{"formula": "trigonal Ba₃P₂Se₈", "sg": "P-3m1", "xc": "r2SCAN+rVV10", "shear modulus [GPa]": 17.9, "Young's modulus [GPa]": 46.0, "Poisson ratio": 0.28, "density [g/cm³]": 4.88, "hydrostatic bulk modulus [GPa]": 35.2, "universal anisotropy index": 0.68}
{"formula": "orthorhombic antiperovskite Ca₃GeO", "sg": "Pnma", "xc": "r2SCAN shifted to the HSE06 gap", "refractive index at 589 nm (along a)": 3.37, "refractive index at 589 nm (along b)": 3.40, "refractive index at 589 nm (along c)": 3.41}
{"formula": "monoclinic Mg₂Ag₅Au₅", "sg": "C2/m", "xc": "r²SCAN", "absorption of a small sphere in water (400 to 700 nm) [μm²/μm³]": 32, "absorption of a small sphere in water (700 to 1350 nm) [μm²/μm³]": 1.3}
{"formula": "trigonal Tl₃AcOs₂O₉", "sg": "P-3m1", "xc": "r²SCAN", "calculated band gap [eV]": 0.00}
{"formula": "orthorhombic Ba₃ThSe₇", "sg": "Imm2", "xc": "HSE06", "calculated band gap [eV]": 1.76}
{"formula": "orthorhombic Sc₂TeSe₂", "sg": "Immm", "xc": "r2SCAN+rVV10 shifted to the HSE06 gap", "refractive index at long wavelengths": 2.99, "electronic permittivity": 8.95, "refractive index at 589 nm": 3.92, "birefringence at long wavelengths": 0.283, "birefringence at 589 nm": 0.755, "onset of direct absorption at 1 per μm [eV]": 2.07}
{"formula": "monoclinic Zr₂Ir₂BiAs", "sg": "Pm", "xc": "r2SCAN shifted to the HSE06 gap + spin-orbit coupling", "refractive index at long wavelengths": 4.12, "electronic permittivity": 17.0, "refractive index at 589 nm": 4.67, "birefringence at long wavelengths": 0.031, "birefringence at 589 nm": 0.042, "onset of direct absorption at 1 per μm [eV]": 0.67}
{"formula": "C13H19BO3", "sg": "P-1", "xc": "r2SCAN+rVV10", "nearest neighbours (H–O) [Å]": 0.98, "nearest neighbours (C–H) [Å]": 1.08, "nearest neighbours (B–O) [Å]": 1.35, "nearest neighbours (C–C) [Å]": 1.39, "nearest neighbours (C–O) [Å]": 1.41}